Calculated properties

aqueous cleavage of the Ge-O bond of Ge(OH)3-OSiH3 (a cluster model of SiGe's oxide) by two HF, 3 further explicit waters, etchant at 1 mol/L, its parts already together, associative path / r²SCAN-D4/SMD//B3LYP-D4 (remark: this method missed its lab check) / reactant-complex free energy at 25 °C, referenced to the free reactants: 21.3 kJ mol⁻¹ / first transition-state free energy with respect to infinitely separated reactants (germanium–fluorine bond formation and hydrogen transfer, 25 °C): 28.7 kJ mol⁻¹ / relative free energy ΔG of the adduct IM1 at 25 °C (separated reactants taken as zero): 7.8 kJ mol⁻¹ / ΔG(separated reactants → TS2) at 25 °C with 2 H transfers in TS2: 9.1 kJ mol⁻¹ / Gibbs energy ΔG of the 2nd intermediate (addition complex) relative to the infinitely separated reactants at 25 °C: -2.2 kJ mol⁻¹ / ΔG‡ of TS3 for Ge–F formation with H transfer at 25 °C, measured from the separated reactants: 32.9 kJ mol⁻¹
aqueous-phase reaction of HF, aided by H3O⁺, with the silicon nitride model compound Si(NH2)3-NHSi(OH)3 to break the Si–N bond, 3 further explicit waters, etchant at 1 mol/L, its parts already together, associative path / ωB97M-V/C-PCM//B3LYP-D4 (remark: this method missed its lab check) / reactant-complex free energy at 25 °C, referenced to the free reactants: -39.4 kJ mol⁻¹ / Gibbs free energy of the first transition state (Si-F bond formation) relative to the separated reactants at 25 °C: -30.3 kJ mol⁻¹ / relative free energy ΔG of the adduct IM1 at 25 °C (separated reactants taken as zero): -135.0 kJ mol⁻¹ / G(TS2) − ΣG(isolated reactants) for the Si–O bond-forming step at 25 °C: -86.2 kJ mol⁻¹ / Gibbs energy ΔG of the 2nd intermediate (addition complex) relative to the infinitely separated reactants at 25 °C: -91.4 kJ mol⁻¹ / G(INT3, adduct) − G(separated reactants) at 25 °C: -96.1 kJ mol⁻¹
aqueous reaction in which H2SO4 breaks the Sn-O bond of the Sn(CH3)(OH)2-OSn(OH)2CH3 cluster (a model for a tin-oxo metal oxide resist), 3 further explicit waters, etchant at 1 mol/L, its parts already together, a path on which the metal first binds the new group / PBE0-D3(BJ)/SMD//B3LYP-D4 (remark: this method missed its lab check; includes the metal's uptake of water; the metal may hold too few waters; forms with a further bridge, which can be much lower, were left out) / reactant-complex free energy at 25 °C, referenced to the free reactants: -53.7 kJ mol⁻¹ / Gibbs free energy of the first transition state (Sn-O bond formation) relative to the separated reactants at 25 °C: -39.9 kJ mol⁻¹ / relative Gibbs energy ΔG of the intermediate (bond uncleaved, incoming non-water group bound to the metal, 25 °C, separated reactants as zero): -74.1 kJ mol⁻¹ / G(TS2) − G(separated reactants) for the Sn–O bond-breaking step at 25 °C: -49.0 kJ mol⁻¹ / relative Gibbs energy of the post-reaction complex (25 °C, separated reactants as zero): -55.2 kJ mol⁻¹
NH3-assisted hydrolysis of the Si–O bond in Si(OSiH3)2(CH3)-OSiH3 (a low-k organosilicate cluster model) in aqueous solution, 3 further explicit waters, etchant at 1 mol/L, associative path / ωB97M-V/SMD//B3LYP-D4 (remark: this method missed its lab check) / reactant-complex free energy at 25 °C, referenced to the free reactants: 33.4 kJ mol⁻¹ / first transition-state free energy with respect to infinitely separated reactants (silicon–oxygen bond formation and hydrogen transfer, 25 °C): 68.6 kJ mol⁻¹ / ΔGIM relative to the sum of the isolated reactants (adduct intermediate, T = 25 °C): 55.8 kJ mol⁻¹ / G(TS2) − G(separated reactants) for the Si–O bond-breaking step at 25 °C: 75.0 kJ mol⁻¹ / relative Gibbs energy of the post-reaction complex (25 °C, separated reactants as zero): 29.9 kJ mol⁻¹
Si–Si bond-breaking reaction of F⁻ with Si(GeH3)2(OH)-SiH3, a cluster model for SiGe, in water, 3 further explicit waters, etchant at 1 mol/L, associative path / r²SCAN-D4/SMD//B3LYP-D4 (remark: this method missed its lab check) / reactant-complex free energy at 25 °C, referenced to the free reactants: 12.4 kJ mol⁻¹ / Gibbs free energy of the first transition state (Si-F bond formation) relative to the separated reactants at 25 °C: 36.0 kJ mol⁻¹ / relative free energy ΔG of the adduct IM1 at 25 °C (separated reactants taken as zero): 27.6 kJ mol⁻¹ / free energy of the Si–Si cleavage transition state TS2 at 25 °C relative to the reactants at infinite separation: 71.8 kJ mol⁻¹ / G_rel of intermediate 2 after bond scission and attachment of a new group to the center (25 °C, reference: separated reactants): 53.5 kJ mol⁻¹ / relative Gibbs energy of the post-reaction complex (25 °C, separated reactants as zero): -54.6 kJ mol⁻¹
aqueous cleavage of the B-O bond of B(OH)2-OSi(OH)3 (a cluster model of borosilicate glass) by H2O2 (keeping its O-O bond), 3 further explicit waters, etchant at 1 mol/L, associative path / ωB97M-V/C-PCM//B3LYP-D4 (remark: this method missed its lab check) / reactant-complex free energy at 25 °C, referenced to the free reactants: 17.3 kJ mol⁻¹ / relative free energy ΔG of the adduct IM1 at 25 °C (separated reactants taken as zero): 55.1 kJ mol⁻¹ / ΔG of TS2 vs. separated reactants (H transfer, 25 °C): 68.8 kJ mol⁻¹ / Gibbs energy ΔG of the 2nd intermediate (addition complex) relative to the infinitely separated reactants at 25 °C: 60.0 kJ mol⁻¹ / ΔG‡ for B-O bond cleavage via TS3 measured from the separated reactants at 25 °C: 57.4 kJ mol⁻¹ / relative Gibbs energy of the post-reaction complex (25 °C, separated reactants as zero): 26.6 kJ mol⁻¹
the aqueous cleavage of the Si-Br bond of SiH2(SiH3)-Br (a cluster model of silicon after a halogen's etch) by acid hydrolysis with H3O⁺, 3 further explicit waters, etchant at 1 mol/L, associative path / ωB97M-V/SMD//B3LYP-D4 (remark: this method missed its lab check; probably too high, as the hydronium must stay beside the bond) / reactant-complex free energy at 25 °C, referenced to the free reactants: 35.5 kJ mol⁻¹ / ΔGIM relative to the sum of the isolated reactants (adduct intermediate, T = 25 °C): 46.2 kJ mol⁻¹ / G_rel of transition state 2 (H transfer and Si–Br bond rupture, 25 °C, zero at the isolated reactants): 54.1 kJ mol⁻¹ / relative Gibbs energy of the post-reaction complex (25 °C, separated reactants as zero): 49.6 kJ mol⁻¹
the aqueous cleavage of the Si-O bond of Si(OSiH3)2(CH3)-OSiH3 (a cluster model of a low-k organosilicate) by H2SO4, 3 further explicit waters, etchant at 1 mol/L, its parts already together, associative path / r²SCAN-D4/SMD//B3LYP-D4 (remark: this method missed its lab check) / reactant-complex free energy at 25 °C, referenced to the free reactants: 32.5 kJ mol⁻¹ / first transition-state free energy with respect to infinitely separated reactants (silicon–oxygen bond formation and hydrogen transfer, 25 °C): 87.8 kJ mol⁻¹ / ΔGIM relative to the sum of the isolated reactants (adduct intermediate, T = 25 °C): 83.6 kJ mol⁻¹ / G_rel of transition state 2 (H transfer and Si–O bond rupture, 25 °C, zero at the isolated reactants): 84.2 kJ mol⁻¹ / relative Gibbs energy of the post-reaction complex (25 °C, separated reactants as zero): 32.9 kJ mol⁻¹
wet-etch step in which HF in water breaks the Ge-O bond of the GeO2 cluster model GeCl3-OGeH3, 3 further explicit waters, etchant at 1 mol/L, associative path / LC-ωPBE-D3(BJ)/SMD//B3LYP-D4 (remark: this method missed its lab check) / reactant-complex free energy at 25 °C, referenced to the free reactants: 32.9 kJ mol⁻¹ / Gibbs free energy of the first transition state (Ge-F bond formation and 2 H transfers) relative to the separated reactants at 25 °C: 43.6 kJ mol⁻¹ / relative free energy ΔG of the adduct IM1 at 25 °C (separated reactants taken as zero): 23.8 kJ mol⁻¹ / ΔG(separated reactants → TS2) for Ge–O bond formation with transfer of H at 25 °C: 47.7 kJ mol⁻¹ / Gibbs energy ΔG of the 2nd intermediate (addition complex) relative to the infinitely separated reactants at 25 °C: 12.9 kJ mol⁻¹ / Gibbs free energy of TS3 (Ge-O bond cleavage and H transfer) relative to the separated reactants at 25 °C: 47.9 kJ mol⁻¹
the aqueous cleavage of the Si-C bond of SiF-CH2 at a corner of the cage Si4(CH2)6, whose other corners bear H (a cluster model of SiC) by HF2⁻, 3 further explicit waters, etchant at 1 mol/L, associative path / r²SCAN-D4/SMD//B3LYP-D4 (remark: this method missed its lab check) / reactant-complex free energy at 25 °C, referenced to the free reactants: 27.8 kJ mol⁻¹ / Gibbs free energy of the first transition state (Si-F bond formation) relative to the separated reactants at 25 °C: 99.7 kJ mol⁻¹ / ΔGIM relative to the sum of the isolated reactants (adduct intermediate, T = 25 °C): 95.5 kJ mol⁻¹ / Gibbs free energy of TS2 (Si–C bond cleavage with H transfer) relative to the separated reactants at 25 °C: 149.6 kJ mol⁻¹ / relative Gibbs energy of the post-reaction complex (25 °C, separated reactants as zero): -43.3 kJ mol⁻¹
cleavage of the Ge–Si bond by aqueous OH⁻ in the GeH(SiH3)(OH)-SiH3 cluster model of SiGe, 3 further explicit waters, etchant at 1 mol/L, associative path / ωB97M-V/C-PCM//B3LYP-D4 (remark: this method missed its lab check) / reactant-complex free energy at 25 °C, referenced to the free reactants: 8.7 kJ mol⁻¹ / first transition-state free energy with respect to infinitely separated reactants (germanium–oxygen bond formation and hydrogen transfer, 25 °C): 30.8 kJ mol⁻¹ / relative free energy ΔG of the adduct IM1 at 25 °C (separated reactants taken as zero): 24.7 kJ mol⁻¹ / G(TS2) − G(separated reactants) for the Ge–Si bond-breaking step at 25 °C: 70.0 kJ mol⁻¹ / G_rel of intermediate 2 after bond scission and attachment of a new group to the center (25 °C, reference: separated reactants): 65.4 kJ mol⁻¹ / free energy of the third activated complex (H transfer) relative to the sum of the individual reactant free energies at 25 °C: 78.3 kJ mol⁻¹
aqueous cleavage of the Sn-O bond of Sn(OH)3-OZn(OH)(H2O)2 (a cluster model of an oxide of In, Ga, Zn or Sn, such as IGZO or ITO) by acid hydrolysis with H3O⁺, 3 further explicit waters, etchant at 1 mol/L, hydrolysis / ωB97M-V/C-PCM//B3LYP-D4 (remark: this method missed its lab check; includes the metal's uptake of water; the metal may hold too few waters; forms with a further bridge, which can be much lower, were left out) / reactant-complex free energy at 25 °C, referenced to the free reactants: -128.9 kJ mol⁻¹ / free energy barrier to Sn–O bond breaking measured from the isolated reactants at 25 °C: -48.1 kJ mol⁻¹ / relative Gibbs energy of the post-reaction complex (25 °C, separated reactants as zero): -88.4 kJ mol⁻¹
aqueous cleavage of the Hf-O bond of Hf(OH)3-OY(OH)2(H2O) (a cluster model of doped or mixed HfO2) by water, 3 further explicit waters, in pure water, hydrolysis / ωB97M-V/SMD//B3LYP-D4 (remark: this method missed its lab check; includes the metal's uptake of water; the metal may hold too few waters; forms with a further bridge, which can be much lower, were left out) / reactant-complex free energy at 25 °C, referenced to the free reactants: -110.6 kJ mol⁻¹ / free energy barrier to Hf–O bond breaking measured from the isolated reactants at 25 °C: -48.9 kJ mol⁻¹ / relative Gibbs energy of the post-reaction complex (25 °C, separated reactants as zero): -52.9 kJ mol⁻¹
aqueous oxidation of the Si-Si bond of Si(SiH3)(CH3)(OH)-SiH3 (a cluster model of silicon with carbon) by HO2⁻, 3 further explicit waters, etchant at 1 mol/L, multistep oxidation / ωB97M-V/SMD//B3LYP-D4 (remark: this method missed its lab check) / reactant-complex free energy at 25 °C, referenced to the free reactants: -8.9 kJ mol⁻¹ / Gibbs free energy of the first transition state (Si-O bond formation) relative to the separated reactants at 25 °C: 26.8 kJ mol⁻¹ / ΔGIM relative to the sum of the isolated reactants (adduct intermediate, T = 25 °C): 16.7 kJ mol⁻¹ / G(TS2) − G(separated reactants) for Si–O bond making, Si–Si and O–O bond breaking and H transfer at 25 °C: 24.4 kJ mol⁻¹ / relative Gibbs energy of the post-reaction complex (25 °C, separated reactants as zero): -542.5 kJ mol⁻¹
aqueous-phase reaction in which H2O2 oxidizes the Si-H bond of a Si(SiH3)(SnH3)(OH)-H cluster used to model SiGeSn, 3 further explicit waters, etchant at 1 mol/L, one-step oxidation / ωB97M-V/C-PCM//B3LYP-D4 (remark: this method missed its lab check) / reactant-complex free energy at 25 °C, referenced to the free reactants: 28.9 kJ mol⁻¹ / relative Gibbs energy of the post-reaction complex (25 °C, separated reactants as zero): -422.9 kJ mol⁻¹
aqueous cleavage of the Si-O bond of Si(OCH3)2(CH=CH2)-OCH3 by OH⁻, 3 further explicit waters, etchant at 1 mol/L, associative path / r²SCAN-D4/SMD//B3LYP-D4 (remark: this method missed its lab check) / reactant-complex free energy at 25 °C, referenced to the free reactants: 31.2 kJ mol⁻¹ / Gibbs free energy of the first transition state (Si-O bond formation) relative to the separated reactants at 25 °C: 65.6 kJ mol⁻¹ / ΔGIM relative to the sum of the isolated reactants (adduct intermediate, T = 25 °C): 20.5 kJ mol⁻¹ / G_rel of transition state 2 (H transfer and Si–O bond rupture, 25 °C, zero at the isolated reactants): 36.7 kJ mol⁻¹ / relative Gibbs energy of the post-reaction complex (25 °C, separated reactants as zero): -18.8 kJ mol⁻¹
Zr-O bond scission in Zr(OH)3-OSi(OH)3 (Zr silicate cluster model) by aqueous HF in the presence of H3O⁺, 3 further explicit waters, etchant at 1 mol/L, its parts already together, a path on which the metal first binds the new group / ωB97M-V/SMD//B3LYP-D4 (remark: this method missed its lab check; includes the metal's uptake of water; the metal may hold too few waters; forms with a further bridge, which can be much lower, were left out) / reactant-complex free energy at 25 °C, referenced to the free reactants: -82.0 kJ mol⁻¹ / Gibbs free energy of the first transition state (Zr-F bond formation) relative to the separated reactants at 25 °C: -51.2 kJ mol⁻¹ / G_rel of the 1st intermediate (intact bond, new metal-bound group other than H2O, T = 25 °C, referenced to separated reactants): -124.3 kJ mol⁻¹ / ΔG(separated reactants → TS2) at 25 °C with 2 H transfers in TS2: -78.2 kJ mol⁻¹ / ΔG(IM2) relative to isolated reactants (bond unbroken, new metal-bound group other than H₂O, T = 25 °C): -86.8 kJ mol⁻¹ / ΔG‡ for Zr-O bond cleavage via TS3 measured from the separated reactants at 25 °C: -58.1 kJ mol⁻¹
the aqueous cleavage of the Si-O bond of Si(OSiH3)2F-OSiH3 (a cluster model of SiO2) by HF with HCl, 3 further explicit waters, etchant at 1 mol/L, its parts already together, associative path / LC-ωPBE-D3(BJ)/SMD//B3LYP-D4 (remark: this method missed its lab check) / reactant-complex free energy at 25 °C, referenced to the free reactants: 26.5 kJ mol⁻¹ / first transition-state free energy with respect to infinitely separated reactants (silicon–fluorine bond formation and hydrogen transfer, 25 °C): 65.3 kJ mol⁻¹ / relative free energy ΔG of the adduct IM1 at 25 °C (separated reactants taken as zero): 53.4 kJ mol⁻¹ / ΔG of TS2 vs. separated reactants (H transfer, 25 °C): 53.2 kJ mol⁻¹ / Gibbs energy ΔG of the 2nd intermediate (addition complex) relative to the infinitely separated reactants at 25 °C: 49.2 kJ mol⁻¹ / relative Gibbs energy of the post-reaction complex (25 °C, separated reactants as zero): 32.0 kJ mol⁻¹
Sc–O bond cleavage in Sc(OH)2(H2O)-OSc(OH)2(H2O) (a cluster model of Sc2O3) by HF together with H3O⁺ in aqueous solution, 3 further explicit waters, etchant at 1 mol/L, its parts already together, a path on which the metal first binds the new group / ωB97M-V/C-PCM//B3LYP-D4 (remark: this method missed its lab check; includes the metal's uptake of water; the metal may hold too few waters; forms with a further bridge, which can be much lower, were left out) / reactant-complex free energy at 25 °C, referenced to the free reactants: -172.0 kJ mol⁻¹ / Gibbs free energy of the first transition state (Sc-F bond formation) relative to the separated reactants at 25 °C: -126.5 kJ mol⁻¹ / relative Gibbs energy ΔG of the intermediate (bond uncleaved, incoming non-water group bound to the metal, 25 °C, separated reactants as zero): -216.0 kJ mol⁻¹ / G(TS2) − G(separated reactants) for the Sc–O bond-breaking step at 25 °C: -144.9 kJ mol⁻¹ / relative Gibbs energy of the post-reaction complex (25 °C, separated reactants as zero): -159.2 kJ mol⁻¹
cleavage of the Si-N bond in Si(NH2)3-NHSi(OH)3 (a Si3N4 model cluster) by aqueous F⁻, 3 further explicit waters, etchant at 1 mol/L, associative path / ωB97M-V/C-PCM//B3LYP-D4 (remark: this method missed its lab check) / reactant-complex free energy at 25 °C, referenced to the free reactants: 21.2 kJ mol⁻¹ / Gibbs free energy of the first transition state (Si-F bond formation) relative to the separated reactants at 25 °C: 51.0 kJ mol⁻¹ / relative free energy ΔG of the adduct IM1 at 25 °C (separated reactants taken as zero): 41.8 kJ mol⁻¹ / Gibbs energy ΔG of the 2nd intermediate (addition complex) relative to the infinitely separated reactants at 25 °C: 5.9 kJ mol⁻¹ / free energy of the third activated complex (H transfer) relative to the sum of the individual reactant free energies at 25 °C: 54.0 kJ mol⁻¹ / G(INT3, adduct) − G(separated reactants) at 25 °C: 44.0 kJ mol⁻¹
aqueous cleavage of the Si-P bond of SiH2(OH)-PH2 (a cluster model of phosphorus-doped silicon) by OH⁻, 3 further explicit waters, etchant at 1 mol/L, associative path / r²SCAN-D4/SMD//B3LYP-D4 (remark: this method missed its lab check) / reactant-complex free energy at 25 °C, referenced to the free reactants: -18.1 kJ mol⁻¹ / Gibbs free energy of the first transition state (Si-O bond formation) relative to the separated reactants at 25 °C: 37.2 kJ mol⁻¹ / relative free energy ΔG of the adduct IM1 at 25 °C (separated reactants taken as zero): 0.9 kJ mol⁻¹ / G(TS2) − G(separated reactants) for the Si–P bond-breaking step at 25 °C: 7.8 kJ mol⁻¹ / G_rel of intermediate 2 after bond scission and attachment of a new group to the center (25 °C, reference: separated reactants): -28.0 kJ mol⁻¹ / free energy of the third activated complex (H transfer) relative to the sum of the individual reactant free energies at 25 °C: -29.8 kJ mol⁻¹
wet-etch step in which HF in water breaks the Si-O bond of the SiO2 cluster model Si(OSiH3)(OH)2-OSiH3, 6 further explicit waters, etchant at 1 mol/L, associative path / LC-ωPBE-D3(BJ)/SMD//B3LYP-D4 (remark: this method missed its lab check) / reactant-complex free energy at 25 °C, referenced to the free reactants: 24.7 kJ mol⁻¹ / Gibbs free energy of the first transition state (Si-F bond formation) relative to the separated reactants at 25 °C: 65.1 kJ mol⁻¹ / relative free energy ΔG of the adduct IM1 at 25 °C (separated reactants taken as zero): 48.3 kJ mol⁻¹ / ΔG(separated reactants → TS2) at 25 °C with 2 H transfers in TS2: 47.7 kJ mol⁻¹ / Gibbs energy ΔG of the 2nd intermediate (addition complex) relative to the infinitely separated reactants at 25 °C: 46.1 kJ mol⁻¹ / relative Gibbs energy of the post-reaction complex (25 °C, separated reactants as zero): 23.1 kJ mol⁻¹
the aqueous cleavage of the Si-N bond of Si(NH2)2(OH)-NHSiH3 (a cluster model of silicon nitride) by H2SO4, 3 further explicit waters, etchant at 1 mol/L, its parts already together, associative path / PBE0-D3(BJ)/SMD//B3LYP-D4 (remark: this method missed its lab check) / reactant-complex free energy at 25 °C, referenced to the free reactants: -39.4 kJ mol⁻¹ / first transition-state free energy with respect to infinitely separated reactants (silicon–oxygen bond formation and hydrogen transfer, 25 °C): -24.0 kJ mol⁻¹ / relative free energy ΔG of the adduct IM1 at 25 °C (separated reactants taken as zero): -80.8 kJ mol⁻¹ / G(TS2) − ΣG(isolated reactants) for the Si–O bond-forming step at 25 °C: -50.0 kJ mol⁻¹ / Gibbs energy ΔG of the 2nd intermediate (addition complex) relative to the infinitely separated reactants at 25 °C: -65.1 kJ mol⁻¹ / Gibbs free energy of TS3 (Si-O bond cleavage and H transfer) relative to the separated reactants at 25 °C: -55.3 kJ mol⁻¹
the aqueous oxidation of the Si-Ge bond of Si(GeH3)F2-GeH3 (a cluster model of SiGe) by H2O2, 3 further explicit waters, etchant at 1 mol/L, multistep oxidation / r²SCAN-D4/SMD//B3LYP-D4 (remark: this method missed its lab check) / reactant-complex free energy at 25 °C, referenced to the free reactants: 27.1 kJ mol⁻¹ / first transition-state free energy with respect to infinitely separated reactants (silicon–oxygen bond formation and hydrogen transfer, 25 °C): 27.6 kJ mol⁻¹ / ΔGIM relative to the sum of the isolated reactants (adduct intermediate, T = 25 °C): 25.6 kJ mol⁻¹ / Gibbs energy of the second transition state relative to the separated reactants (Ge-O forms, Si-Ge breaks, O-O breaks and 2 H transfers, 25 °C): 23.2 kJ/mol / relative Gibbs energy of the post-reaction complex (25 °C, separated reactants as zero): -443.6 kJ mol⁻¹
aqueous-phase Ge–F bond scission of [GeF4-F]⁻ by OH⁻, 3 further explicit waters, etchant at 1 mol/L, associative path / ωB97M-V/C-PCM//B3LYP-D4 (remark: this method missed its lab check; continuum solvation is poor at so high a charge) / reactant-complex free energy at 25 °C, referenced to the free reactants: 44.5 kJ mol⁻¹ / first transition-state free energy with respect to infinitely separated reactants (germanium–oxygen bond formation and hydrogen transfer, 25 °C): 47.7 kJ mol⁻¹ / ΔGIM relative to the sum of the isolated reactants (adduct intermediate, T = 25 °C): -75.3 kJ mol⁻¹ / G(TS2) − G(separated reactants) for the Ge–F bond-breaking step at 25 °C: -9.9 kJ mol⁻¹ / relative Gibbs energy of the post-reaction complex (25 °C, separated reactants as zero): -54.2 kJ mol⁻¹
cleavage of the Ge–O bond by aqueous F⁻ in the Ge(OH)3-OGe(OH)3 cluster model of GeO2, 3 further explicit waters, etchant at 1 mol/L, associative path / ωB97M-V/C-PCM//B3LYP-D4 (remark: this method missed its lab check) / reactant-complex free energy at 25 °C, referenced to the free reactants: -10.8 kJ mol⁻¹ / Gibbs free energy of the first transition state (Ge-F bond formation) relative to the separated reactants at 25 °C: -1.4 kJ mol⁻¹ / ΔGIM relative to the sum of the isolated reactants (adduct intermediate, T = 25 °C): -29.0 kJ mol⁻¹ / G(TS2) − G(separated reactants) for the Ge–O bond-breaking step at 25 °C: 33.3 kJ mol⁻¹ / relative Gibbs energy of the post-reaction complex (25 °C, separated reactants as zero): -9.3 kJ mol⁻¹
Ge–Sn oxidation by HO2⁻(aq) in GeSn modeled as the GeH3-SnH3 cluster, 3 further explicit waters, etchant at 1 mol/L, one-step oxidation / ωB97M-V/C-PCM//B3LYP-D4 (remark: this method missed its lab check) / reactant-complex free energy at 25 °C, referenced to the free reactants: 28.7 kJ mol⁻¹ / Gibbs energy of the transition state relative to the separated reactants (Ge-O forms, Sn-O forms, Ge-Sn breaks, O-O breaks and H transfer, 25 °C): 96.6 kJ/mol / relative Gibbs energy of the post-reaction complex (25 °C, separated reactants as zero): -327.0 kJ mol⁻¹
Si–Ge oxidation by HO2⁻(aq) in SiGe modeled as the SiH(OH)2-GeH3 cluster, 3 further explicit waters, etchant at 1 mol/L, multistep oxidation / LC-ωPBE-D3(BJ)/SMD//B3LYP-D4 (remark: this method missed its lab check) / reactant-complex free energy at 25 °C, referenced to the free reactants: -11.8 kJ mol⁻¹ / Gibbs free energy of the first transition state (Si-O bond formation) relative to the separated reactants at 25 °C: 24.4 kJ mol⁻¹ / ΔGIM relative to the sum of the isolated reactants (adduct intermediate, T = 25 °C): 8.3 kJ mol⁻¹ / Gibbs free energy of TS2 (Ge–O bond formation, Si–Ge and O–O bond cleavage, H transfer) relative to the separated reactants at 25 °C: 41.0 kJ mol⁻¹ / relative Gibbs energy of the post-reaction complex (25 °C, separated reactants as zero): -478.9 kJ mol⁻¹
Si–C bond scission by water in the low-k SiOCH cluster model SiF3–CH3 under aqueous conditions, 3 further explicit waters, in pure water, associative path / ωB97M-V/C-PCM//B3LYP-D4 (remark: this method missed its lab check) / reactant-complex free energy at 25 °C, referenced to the free reactants: 29.2 kJ mol⁻¹ / Gibbs free energy of the first transition state (Si-O bond formation) relative to the separated reactants at 25 °C: 36.9 kJ mol⁻¹ / ΔGIM relative to the sum of the isolated reactants (adduct intermediate, T = 25 °C): 32.8 kJ mol⁻¹ / ΔG(TS2) vs. separated reactants (Si–C scission, 2 H transfers, 25 °C): 161.5 kJ mol⁻¹ / relative Gibbs energy of the post-reaction complex (25 °C, separated reactants as zero): -43.0 kJ mol⁻¹
aqueous cleavage of the Si-Si bond of SiH2(OH)-SiH2BH3⁻ (a cluster model of boron-doped silicon) by water, 3 further explicit waters, in pure water, direct path with no adduct / ωB97M-V/SMD//B3LYP-D4 (remark: this method missed its lab check) / reactant-complex free energy at 25 °C, referenced to the free reactants: 17.5 kJ mol⁻¹ / ΔG(separated reactants → TS, 25 °C) for concerted Si–O formation, Si–Si cleavage and 4 H transfers: 176.7 kJ mol⁻¹ / relative Gibbs energy of the post-reaction complex (25 °C, separated reactants as zero): -92.8 kJ mol⁻¹
water attack on cluster-modeled InN (In(OH)2(H2O)-NH2) with In-N bond rupture in aqueous solution, 3 further explicit waters, in pure water, hydrolysis / ωB97M-V/SMD//B3LYP-D4 (remark: this method missed its lab check; includes the metal's uptake of water; the metal may hold too few waters) / reactant-complex free energy at 25 °C, referenced to the free reactants: -3.0 kJ mol⁻¹ / free energy barrier to In–N bond breaking measured from the isolated reactants at 25 °C: 38.6 kJ mol⁻¹ / relative Gibbs energy of the post-reaction complex (25 °C, separated reactants as zero): 16.6 kJ mol⁻¹
attack by HF2⁻(aq) on the SiON model cluster Si(NHSiH3)(OSiH3)(OH)-NHSiH3 with rupture of the Si–N bond, 3 further explicit waters, etchant at 1 mol/L, associative path / r²SCAN-D4/SMD//B3LYP-D4 (remark: this method missed its lab check) / reactant-complex free energy at 25 °C, referenced to the free reactants: 12.5 kJ mol⁻¹ / Gibbs free energy of the first transition state (Si-F bond formation) relative to the separated reactants at 25 °C: 42.0 kJ mol⁻¹ / relative free energy ΔG of the adduct IM1 at 25 °C (separated reactants taken as zero): 19.0 kJ mol⁻¹ / ΔG(separated reactants → TS2) at 25 °C with 2 H transfers in TS2: 25.5 kJ mol⁻¹ / Gibbs energy ΔG of the 2nd intermediate (addition complex) relative to the infinitely separated reactants at 25 °C: 0.0 kJ mol⁻¹ / G(INT3, adduct) − G(separated reactants) at 25 °C: 0.8 kJ mol⁻¹